rev-vdW-DF2 predicts that Ti(CH3CH(CH3)O)2N adsorbed on N/Ti-terminated TiN(100) has a q_ads (Bader) of -0.77 e, a Δφ on adsorption at 1.34 nm² per adsorbate of -0.14 eV and a top harmonic vibrational frequency of the adsorbed species of 3010 1/cm. r2SCAN+rVV10 gives MeSH adsorbed on hydroxylated anatase TiO2(001), with 4.7 terminal OH per nm² (molecular adsorption, coverage 0.78 nm⁻²) (remark: the real surface's reconstruction is left out) an adsorbate net charge from Bader analysis of 0.13 e and a change in vacuum level on adsorption of -0.37 eV. rev-vdW-DF2 predicts that CH2C(O)CHCHC(CC)CC on the (10-11) surface of ruthenium has a q_ads (Bader) of -2.09 e, a Δφ on adsorption at 1.59 nm² per adsorbate of -0.34 eV and a top harmonic vibrational frequency of the adsorbed species of 3050 1/cm. rev-vdW-DF2 predicts that MoO2Cl2(ads) on CH3-precovered Mo(110) with a CH3 areal density of 7.1 × 10^14 cm⁻² (cell cross-section 1.12 nm^2) has a q_ads (Bader) of -2.22 e, an adsorption-induced work function change of 0.94 eV and a top harmonic vibrational frequency of the adsorbed species of 551 1/cm. rev-vdW-DF2 predicts that Ru(tmm)(CO) adsorbed on Ru/Si-terminated CsCl-type RuSi(110) (tmm: trimethylenemethane) has a q_ads (Bader) of -0.79 e, a Δφ on adsorption at 0.97 nm² per adsorbate of -0.34 eV and a top harmonic vibrational frequency of the adsorbed species of 3104 1/cm. r2SCAN+rVV10 gives H2O on Ge(100)-(2×1) where every dimer carries one OH on one atom and one H on the other, the OH always on the same side of the row (molecular adsorption, coverage 0.78 nm⁻²) an adsorbate net charge from Bader analysis of -0.01 e and a change in vacuum level on adsorption of -0.05 eV. rev-vdW-DF2 gives acac adsorbed on Si-terminated PtSi(011) (axes b < a < c) (acac: acetylacetonate) a q_ads (Bader) of -1.08 e, a Δφ on adsorption at 1.58 nm² per adsorbate of -0.89 eV and a top harmonic vibrational frequency of the adsorbed species of 3095 1/cm. r2SCAN+rVV10 predicts that HF adsorbed on chlorinated α-Al2O3(0001), with 5.1 terminal Cl and 5.1 bridging OH per nm² (molecular adsorption, coverage 0.73 nm⁻²) has an adsorbate net charge from Bader analysis of -0.04 e and a change in vacuum level on adsorption of -0.15 eV. r2SCAN+rVV10 gives N* on clean Pt(111) (coverage of 0.94 × 10¹⁴ cm⁻²) (remark: the program warned about an electronic state) an adsorbate net charge from Bader analysis of -0.65 e, a work function change upon adsorption of 0.01 eV and an absolute Hirshfeld spin moment of the adsorbate of 0.00 Bohr magnetons. rev-vdW-DF2 predicts that CH3CH2C adsorbed on Ni-terminated δ-Ni2Si(100) (axes b < a < c) has a q_ads (Bader) of -0.92 e, a Δφ on adsorption at 1.05 nm² per adsorbate of -0.56 eV and a top harmonic vibrational frequency of the adsorbed species of 3020 1/cm. rev-vdW-DF2 gives CCCC* on γ-TiAl(110) with Al termination a q_ads (Bader) of -4.06 e, a Δφ on adsorption at 1.37 nm² per adsorbate of 0.01 eV and a top harmonic vibrational frequency of the adsorbed species of 1347 1/cm. r2SCAN+rVV10 predicts that WF6 on amorphous HfO2 with 6.7 OH/nm² (molecular adsorption, coverage 0.84 nm⁻²) (remark: partly dissociated, with a bond stretched by over 18%; one small patch, and a learned potential made the glass; a bond of the surface opens) has an adsorbate net charge from Bader analysis of -0.69 e and a change in vacuum level on adsorption of 0.80 eV. rev-vdW-DF2 predicts that SiF3 adsorbed on Si-terminated tetragonal MoSi2(112) precovered with 14.5 F per nm² (1.24 nm² cell) (remark: the surface itself rearranges; the layer rearranges into a higher form than its reference, and a lower one may exist; an adsorbed state may be short-lived; the layer has a lower arrangement that the search missed; may include a further rebuilding of the surface) has a q_ads (Bader) of 0.04 e, an adsorption-induced work function change of 0.13 eV and a top harmonic vibrational frequency of the adsorbed species of 940 1/cm. rev-vdW-DF2 gives CHNH adsorbed on Si-terminated HfSi(210) (axes b < c < a) a q_ads (Bader) of -1.42 e, a Δφ on adsorption at 1.07 nm² per adsorbate of -0.27 eV and a top harmonic vibrational frequency of the adsorbed species of 3346 1/cm. r2SCAN+rVV10 predicts that NMe3 adsorbed on β-Si3N4(0001) with 6.0 NH2 and 6.0 NH per nm² (molecular adsorption, coverage 0.67 nm⁻²) has an adsorbate net charge from Bader analysis of 0.01 e and a change in vacuum level on adsorption of -0.18 eV. r2SCAN+rVV10 predicts that EtOH adsorbed on bare RuO2(110) (coverage 0.85 per nm², intact) (remark: the slab's magnetism is unchecked; the slab's magnetism is probably much exaggerated) has an adsorbate net charge from Bader analysis of 0.15 e, a work function change upon adsorption of -0.74 eV and an absolute Hirshfeld spin moment of the adsorbate of 0.01 Bohr magnetons. rev-vdW-DF2 predicts that Ni(CO)2 on Al/Ni-terminated NiAl(110) with 5.3 preadsorbed Al(CH3) per nm² (cell cross-section 0.94 nm^2) has a q_ads (Bader) of -1.31 e, an adsorption-induced work function change of 0.46 eV and a top harmonic vibrational frequency of the adsorbed species of 1984 1/cm. r2SCAN+rVV10 predicts that the ClF3/m-ZrO2(-111) adsorption system, fluorinated surface with 18.0 fluorine atoms/nm² (molecular adsorption, coverage 0.75 nm⁻²) (remark: partly dissociated, with a bond stretched by over 18%; the surface is metastable, as it has a lower form; a bond of the surface opens) has an adsorbate net charge from Bader analysis of 0.01 e and a change in vacuum level on adsorption of -0.57 eV. r2SCAN+rVV10 gives B2H6 adsorbed on Ir(111)-(2×2)-O with 0.25 ML O in fcc hollows (molecular adsorption, coverage 0.98 nm⁻²) (remark: at best metastable, as a reacted form is lower in r2SCAN+rVV10) an adsorbate net charge from Bader analysis of -0.02 e and a work function change upon adsorption of -0.13 eV. r2SCAN+rVV10 predicts that MeSH adsorbed on Si(100)-(2×1), with one Cl on each dimer atom (molecular adsorption, coverage 0.85 nm⁻²) has an adsorbate net charge from Bader analysis of 0.01 e and a change in vacuum level on adsorption of 0.03 eV. rev-vdW-DF2 gives Mo(HF)(NH)F2 adsorbed on the Mo/N-terminated (001) surface of β-Mo2N (remark: some starts fell apart, so it may be short-lived) a q_ads (Bader) of -0.89 e, a Δφ on adsorption at 1.08 nm² per adsorbate of 0.46 eV and a top harmonic vibrational frequency of the adsorbed species of 3367 1/cm. r2SCAN+rVV10 predicts that H2S adsorbed on bare Cu2O(111) (coverage 0.81 per nm², intact) (remark: distant slab atoms move, so it may depend on the cell's size; the surface is metastable, as it has a lower form) has an adsorbate net charge from Bader analysis of 0.16 e and a change in vacuum level on adsorption of -0.68 eV. rev-vdW-DF2 predicts that Ni(CH3CH(CH3)NCHCNCH(CH3)CH3)(iPr-dad) adsorbed on Si-terminated NiSi2(111) (iPr-dad: 1,4-diisopropyl-1,4-diazabutadiene) has a q_ads (Bader) of -2.81 e, a Δφ on adsorption at 1.54 nm² per adsorbate of -1.14 eV and a top harmonic vibrational frequency of the adsorbed species of 3028 1/cm. rev-vdW-DF2 predicts that CH3CH(CH2)OH adsorbed on Cu(111) has a q_ads (Bader) of -0.24 e, a Δφ on adsorption at 0.9 nm² per adsorbate of -0.87 eV and a top harmonic vibrational frequency of the adsorbed species of 3608 1/cm.